Computed values

transition-state theory on HSE06-D3(BJ)//r²SCAN+rVV10 run on α-cristobalite SiO2(101) surface with 4.9 NH2 groups per nm², etch step (*O)3SiF + HCl(g) → (*O)2SiClF + *OH (HCl breaking the Si-O back bond), A_cell = 1.63 nm² (remark: r2SCAN+rVV10 missed its lab check on barriers; a proton is already shared or passed in the adsorbed state; the surface is metastable, as it has a lower form) finished: log10 k (k in s⁻¹, reaction from the adsorbed state, 25 °C) = -18.3, log10 k (k in s⁻¹, reaction from the adsorbed state, 250 °C) = -5.0, log10 k (k in s⁻¹, reaction from the adsorbed state, 600 °C) = 2.2